When Rh(C2H4)2(acac) adsorbed on Rh(111) precovered with 15.9 Zn per nm² (1.57 nm² cell, acac: acetylacetonate) is calculated with rev-vdW-DF2, the longest intra-adsorbate Rh-C bond length is 2.13 angstrom, the d_max(C-C) within the adsorbate is 1.51 angstrom, the Rh-O bond length of the adsorbed species is 2.04 angstrom and the C-O bond length of the adsorbed species is 1.28 angstrom. When the recoil ejection of HfF from the surface of reconstructed variant of F-bearing amorphous HfO2 (outward-normal kick to the whole HfF group incl. shared ligands, 4 Hf-O, 2 Hf-F and 1 F-Hf bonds to the surface, Hf 3.49 Å below the highest atom, 1.19 nm² cell, 0 K, one trajectory, 26.12 eV recoil, departing fragment = kicked atoms plus ligands that stayed on them, minus any that broke away) is calculated with r2SCAN molecular dynamics (remark: a learned potential made the glass), the restoring force on the departing fragment at 231.98 fs is 2.83 eV/Å, the restoring force on the departing fragment at 260.64 fs is -0.12 eV/Å and the restoring force on the departing fragment at 292.29 fs is 1.41 eV/Å. When a V(Nb)-Ta(Nb) pair in Nb (lowest-energy structure on the migration pathway) is calculated with DFT-r2SCAN (remark: the same calculation in PBEsol missed its lab check), the lowest principal elastic dipole moment (positive sign: defect expands the lattice) is -9.1 eV, the intermediate principal elastic dipole component (sign convention: positive = expansive) is -8.3 eV and the largest principal value of the elastic dipole tensor (positive for lattice expansion) is -7.9 eV. When Me-amd adsorbed on Al/Cu-terminated η2-CuAl(001) (axes b < c < a) (Me-amd: N,N'-dimethylacetamidinate) is calculated with r2SCAN+rVV10//rev-vdW-DF2 (remark: the same calculation in rev-vdW-DF2 missed its lab check), the formation energy referenced to gas-phase CH4, NH3 and H2 is 2.59 eV. We ran LAK on r2SCAN geometries on a Ga atom (bonded to 4 O at 1.83 to 1.88 Å) (the lower in coupling of 2 such) in amorphous In-Ga-O with In:Ga = 1:2 (pristine, quenched model 3) (remark: such values missed their lab check; a learned potential made the glass) and found that its gallium-71 quadrupolar coupling C_Q is -10.9 MHz. When the point defect Mg(Si) in 4H-SiC (No. 186) (4H polytype, charge -1, nearly C3v symmetry, local vibrational mode: the 2nd highest of 4, mostly of atoms other than the defect's Mg, in a phonon gap) is calculated with DFT-r2SCAN, the fractional contribution to the mode kinetic energy from a C neighbour 2.07 Å away from the Mg of the defect is 0.56, the KE(defect Mg)/KE(mode) is 0.06 and the fractional contribution to the mode kinetic energy from a C neighbour 2.09 Å away from the Mg of the defect is 0.02. We ran r2SCAN with a full core hole on an O atom (neighbours Ga at 1.81 Å (which has 4 O), Ga at 1.89 Å (5 O), Ga at 2.02 Å (5 O)) in amorphous Ga-Zn-O with Ga:Zn = 5:1 (sample 1, generated by quenching, no defect introduced, smeared by 1 eV, energy axis anchored to the peak position measured for ZnO) (remark: such values missed their lab check; a learned potential made the glass) and found that its onset energy of the oxygen K-edge NEXAFS spectrum at the 0.25 Mb level is 532.80 eV, its E_centroid (O K-edge XAS, 528–548 eV) is 539.00 eV, its O K-edge NEXAFS peak position (1st of 2) is 534.5 eV and its energy of the 2nd of 2 peaks in the O K-edge XANES is 547.4 eV. When the reaction H(surface) + 1/2 Cl2(g) → Cl(surface) + 1/2 H2(g) on diamond(111), with one H on each top C atom, after replacing 1.1 H per nm² by Cl (0.88 nm² supercell) is calculated with HSE06//r2SCAN+rVV10 (remark: r2SCAN+rVV10 missed its lab check on metals), the average reaction energy from zero to this coverage is -0.08 eV. We ran PBEsol ΔSCF on r2SCAN+rVV10 geometries on a C atom (bonded to 2 F and 2 C; one of 4 alike) of intact adsorbed octafluorocyclobutane on bare monoclinic ZrO2(-111) (coverage 0.75 per nm²) (remark: not checked against measurements) and found that its core-level C 1s binding-energy shift (relative to C bonded to 2 F and 2 C in gaseous C4F8) is -0.46 eV. When the point defect Nb(Zn) in Zn4SeS3 (No. 215) (alloy with ordered site occupancies) is calculated with DFT-HSE06, the lowest stable net charge is 0.00 e. We ran optB88-vdW//rev-vdW-DF2 on the reaction Si3H8* → SiH3SiH2* + SiH3* on Si-terminated tetragonal MoSi2(112) precovered with 8.1 Cl per nm² (supercell area of 1.24 nm²) (remark: the same calculation in rev-vdW-DF2 missed its lab check on clean surfaces' barriers; the surface itself rearranges; the layer has a lower arrangement that the search missed; the layer rearranges into a higher form than its reference, and a lower one may exist; may include a further rebuilding of the surface; DFT didn't follow the whole path) and found that its barrier height from the adsorbed reactant to the transition state is 3.15 eV. When the reaction C2H5* + H* → C2H6(g) (recombinative desorption) at two top atoms that face each other across a trough (Al-C2H5 and Sb-H) on otherwise clean (110)-oriented AlSb surface (1.61 nm² supercell) is calculated with r2SCAN+rVV10 (remark: this method missed its lab check on barriers), the forward reaction barrier, Ea,fwd is 0.91 eV and the reverse barrier from the adsorbed products is 1.71 eV. When a C atom (bonded to H, 2 C and Co; C-C 1.42 to 1.43 Å, C-Co 2.09 Å; one of 5 alike) of intact adsorbed CoCp2 on bare Ru(0001) (coverage 0.99 per nm²) is calculated with r2SCAN ΔSCF on r2SCAN+rVV10 geometries (remark: not checked against measurements; may be in another magnetic state), the initial-state C 1s binding energy shift (vs. C bound to 4 H in gaseous CH4, work function of the adsorbate-free surface added) is 3.07 eV. When thermal ALD of Co on Co(0001) from Co(tmeda)Cl2, then O3 (doses: 10 Pa for 2 s then 100 Pa for 10 s, with 5 s purges, tmeda: tetramethylethylenediamine) is calculated with a mean-field microkinetic model on RPBE//rev-vdW-DF2 (worse than guessing on published processes) (remark: this model missed its lab check; the model has no sink for the precursor's carbon, so any that stays limits growth; no growth of Co, with solid Co3O4 favoured; that may be false, as this functional puts deposition too far uphill), the net growth per cycle (GPC) of Co at 100 °C is 0.00 atoms/nm², the net growth per cycle (GPC) of Co at 200 °C is 0.00 atoms/nm², the net growth per cycle (GPC) of Co at 300 °C is 0.00 atoms/nm² and the net growth per cycle (GPC) of Co at 400 °C is 0.00 atoms/nm². We ran ωB97X-D3(BJ) on the gas-phase reaction SiI2(CH3)2 + HI → SiI3CH3 + CH4 and found that its first reactant's reacting Si–C bond length is 1.85 angstrom, its Si-C Mayer BO (reacting bond, reactant 1) is 1.18, its Hirshfeld partial charge on the Si atom of the first reactant is 0.30 e, its length of the reacting H–I bond in the second reactant is 1.61 angstrom and its Mayer bond order in reactant 2 of the H–I bond involved in the reaction is 0.99. We ran DFT-HSE06 on Ca on Al's site next to Ge on Al's site in α-Al2O3 (R-3c) (charge +1, spin 1/2, about C1 symmetry) and found that its combined contribution of all aluminum atoms to the net spin magnetisation is -0.02 electrons, its combined contribution of all calcium atoms to the net spin magnetisation is 0.01 electrons, its combined contribution of all germanium atoms to the net spin magnetisation is 0.00 electrons and its combined contribution of all oxygen atoms to the net spin magnetisation is 1.00 electrons.